Simulation summary

crystal	space group	case	theory	remark	result
SrAu3Ga	P4/nmm, #129	-	v2-sregTM	-	density of states within about 0.4 eV of the Fermi energy 0.337 states/eV per atom
CuAl2-type Ta2Ni	-	-	PBEsol+DMFT	-	largest paramagnetic-state d-shell local moment at long times 0.048 μB; largest instantaneous d-shell moment m_inst 1.083 μB
In2Ga5As6Sb	R3m, #160	Ga_As^0 defect (site 4 of 6), 42-atom cell	r2SCAN+D4	doubtful: the moment doesn't fit the electron count, so bands are partly filled on this k-mesh	total magnetization of the cell 0.649 μB; maximum local spin moment 0.083 μB
PbCdI4	C2/m, #12	two-dimensional (2D) nanosheet, 2 layers	r2SCAN+rVV10	-	electron affinity χ 3.81 eV
Cu7P	Fm-3m	neutral P-on-Cu antisite (next to 10 Cu and 2 P), 32-atom cell	r²SCAN	-	density of states within about 0.4 eV of the Fermi energy 0.298 states/eV per atom
Mg2Cd3Hg3Se2Te6	P1, #1	-	PET-MAD-S 1.6+D3(BJ) (machine-learned potential)	-	bulk modulus B 41 GPa
BaSr4Ca8	C2/m, #12	(1 0 0) surface, 18.9 Å film	LDA	-	work function Φ 1.41 eV
Cd2Hg2S3Te	Pm, #6	Cd_Hg^0 defect (next to 3 S and 1 Te), 32-atom cell, from the pure elements	LDA	-	formation enthalpy -0.68 eV